Calculated properties

At the HSE06 level, a Cd monovacancy (VCd) in rhombohedral CdZn₄Se₅ [R3m] shows a charge-state transition level (2-/-) referenced to the VBM of 0.94 eV and a charge-state transition level (2-/-) under the CBM of 0.97 eV.

At the r²SCAN level, the (01-12) surface of ScIn(BO3)2 [R-3] (ending in half a plane of B2O2 over 2 O) shows a surface energy σ of 1.08 J/m2.

At the r²SCAN level, Mnᵢ diffusion in Si (net charge 0, unpaired electrons: 3) (remark: The lowest form's or the saddle's largest moves, in the smaller cell and then in HSE06, add up to over 0.8 Å, so HSE06's value is less sure) shows a 3D migration energy barrier Em of 0.67 eV.

At the r2SCAN+rVV10 level, the tetragonal In₂TeS₂ (1 0 1) surface [I4₁md] (terminated by a half layer of Te over S and, on the other side, terminated by a half layer of Te over In) shows a mean specific surface energy of 0.62 J/m2 and an average isotropic surface stress (positive = tensile) of -0.1 N/m.

At the DD-RSH-CAM level, Al on Sn's site in 1T-SnSe2 [P-3m1] shows a charge-state transition level (-/+) referenced to the VBM of 0.57 eV and a charge-state transition level (-/+) under the CBM of 0.87 eV.

At the r²SCAN level, the orthorhombic EuGe₂ (1 1 1) surface [Cmmm] (terminated by Ge over Eu) shows a μ_loc (topmost Eu atoms) of 6.81 μ_B.

According to r²SCAN, the orthorhombic La₃Pd₄Si₄ (0 1 0) surface [Immm] (terminated by La₃Pd₄Si₄ over La₃Pd₄Si₄) has a half the trace of the surface stress tensor (tensile positive) of 1.0 N/m.

According to r²SCAN, a dilute Mn solute in B2 FeCo [Pm-3m] (remark: it replaces Fe) has a heat of solution ΔH_sol at the solubility limit of -0.03 eV, a change in volume on solute incorporation of 1.1 Å³ per solute atom and an impurity magnetic moment of 3.4 μ_B.

According to r²SCAN, the CaO (1 1 0) surface (terminated by CaO over CaO) has an outward relaxation of surface Ca atoms relative to the slab center of -0.10 angstrom and an outward relaxation of surface O atoms relative to the slab center of -0.14 angstrom.

According to r2SCAN with HSE06 band edges, F on the O site (FO) in rhombohedral BaTiO₃ [R3m] (in the growth regime where the defect forms most readily) (remark: further charges may be stable) has a formation energy at the VBM for charge state +1 of -3.39 eV and a formation energy at the VBM for charge state 0 of 0.13 eV.

At the r2SCAN with HSE06 band edges level, Cl on the O site (ClO) in M-type TbTaO₄ (Wyckoff site 8f, x = 0.16, y = 0.29, z = 0.66) (remark: further charges may be stable) shows an emission linewidth at 300 K for hole capture by the 0 charge state of 0.66 eV.

According to r2SCAN+rVV10 with HSE06 band edges, a H monovacancy (VH) in orthorhombic C₂H₃ClCuN [Pnma] (Wyckoff 4c, x = 0.2, y = 0.25, z = 0.43, at equilibrium with the competing phases the host would decompose into) (remark: further charges may be stable; The perfect crystal gains by a distortion that a defect or a carrier set off in another calculation, so it is probably unstable at 0 K, and these numbers are for the undistorted form) has a formation energy at the VBM for charge state -1 of 2.07 eV.

According to r2SCAN with HSE06 band edges, a Rh self-interstitial (Rhᵢ) in delafossite CuRhO₂ [R-3m] (in the growth regime where the defect forms most readily) has a formation energy for EF in the middle of the band gap of 3.58 eV.

According to r²SCAN, C on N's site next to a vacancy of Ga in wurtzite GaN [P63mc] (remark: C_N–v_Ga can rearrange into a lower defect) has a metastable charge-state transition level (2-/-) referenced to the VBM of 1.35 eV and a metastable charge-state transition level (3-/2-) referenced to the VBM of 1.73 eV.

According to r2SCAN with HSE06 band edges, F on the S site (FS) in tetragonal AgMg₂InS₄ [I-42m] (remark: further charges may be stable) has a charge-state transition level (-/+) referenced to the VBM of 1.86 eV and a charge-state transition level (-/+) under the CBM of 0.96 eV.

According to r2SCAN with HSE06 band edges, Si on the B site (SiB) in wurtzite BP [P6₃mc] (in the growth regime where the defect forms most readily) has a formation energy for EF in the middle of the band gap of 1.66 eV.

According to HSE06, C on the As site (CAs) in monoclinic Sr₃Al₂As₄ [C2/c] (Wyckoff site 8f, x = 0.16, y = 0.08, z = 0.57) (remark: further charges may be stable) has an acceptor ionization energy (-/0) of 0.18 eV and a charge-state transition level (-/0) under the CBM of 1.60 eV.

According to HSE06, In on the Cu site (InCu) in monoclinic Cu₂In₂Se₃S [C2] (remark: further charges may be stable) has a charge-state transition level (+/2+) referenced to the VBM of 0.85 eV, a charge-state transition level (+/2+) under the CBM of 0.03 eV, a charge-state transition level (0/+) referenced to the VBM of 0.88 eV and a donor ionization energy (0/+) of 0.00 eV.

According to r²SCAN, the rhombohedral In₅Bi (01-12) surface [R32] (terminated by In over In and In and, on the other side, terminated by InBi over In) has a mean specific surface energy of 0.29 J/m2 and an average isotropic surface stress (positive = tensile) of 0.4 N/m.

At the r2SCAN with HSE06 band edges level, C on the P site (CP) in orthorhombic Cd₂GeP₄ [Pnma] (crystallographic site 8d, x/a = 0.04, y/b = 0.52, z/c = 0.67) shows an acceptor ionization energy (-/0) of 0.04 eV and a charge-state transition level (-/0) under the CBM of 1.22 eV.

According to r²SCAN, N on the O site adjacent to N on the O site (NO–NO) in theta-Al₂O₃ has an Eb (N_O⁺ + N_O²⁺ ⇌ (N_O-N_O)³⁺, energy released on pairing) of 3.01 eV, an Eb (N_O⁺ + N_O⁺ ⇌ (N_O-N_O)²⁺, energy released on pairing) of 2.50 eV, an Eb (N_O⁰ + N_O⁰ ⇌ (N_O-N_O)⁰, energy released on pairing) of 1.72 eV and an Eb (N_O⁻ + N_O⁻ ⇌ (N_O-N_O)²⁻, energy released on pairing) of -0.59 eV.

According to r2SCAN with HSE06 band edges, Tb on Pb's site in tetragonal PbTiO3 [P4mm] (remark: further charges may be stable) has a number of unpaired non-4f electrons (q = +1) of 0.00 and a number of unpaired non-4f electrons (q = 0) of 1.

At the r²SCAN level, the A15 V₃Sb (1 1 0) surface (terminated by a half layer of Sb over V) shows an outward relaxation of surface Sb atoms relative to the slab center of 0.08 angstrom.

According to r²SCAN, the (100) surface of MnFeB2 [P21/m] (ending in MnB over FeB) has an outward relaxation of surface Mn atoms relative to the slab center of 0.02 angstrom and an outward relaxation of surface B atoms relative to the slab center of -0.14 angstrom.